V4ZnAlC2 in P-6m2; DFT (LDA); density of electronic states g(E) within roughly 0.2 eV on either side of the Fermi level: 0.590 states/eV per atom
Ge2SiN4 in I-42d, no. 122, under uniaxial strain of -1% in the [001] direction; evGW0@PBEsol; strong-absorption edge at α = 10 × 10⁴ cm⁻¹: 6.074 eV; optical reflectance for 589 nm light: 12.86 %; n at 589 nm: 2.118; absorption index k at 589 nm: 0.000; n at 193 nm: 2.582; absorption index k at 193 nm: 0.202
AlIn2N2P in P3m1, no. 156; DFT-HSE06 (remark: doubtful: it includes the strain energy of another functional's geometry); formation energy per atom: -0.24 eV/atom
Ga5Cu2Ti in I4/mmm, no. 139; MS-PBEl; theoretical bandgap: 0.00 eV
CuGePS in R3m, no. 160; DFT-HSE06 (remark: without LO-TO splitting); highest optical phonon frequency at Γ: 426 cm-1
VCs3O2S2 in Imm2, no. 44; PET-MAD-S 1.6 (machine-learned potential); min. optical phonon freq. at Γ (imag. as negative): -34.61 cm-1
h-ferrosoferric oxide in Cmcm, no. 63, under 10 GPa; DFT-PBEsol (remark: not the ground state); net magnetic moment μ: 1.23 μB/atom; vs experiment: Fe3O4 (magnetite) at ambient pressure: saturation moment per atom 0.586 μB (saturation moment per formula unit, 0 K)
GdAuOS in Cmme; DFT-r2SCAN; formation energy per atom: -2.14 eV/atom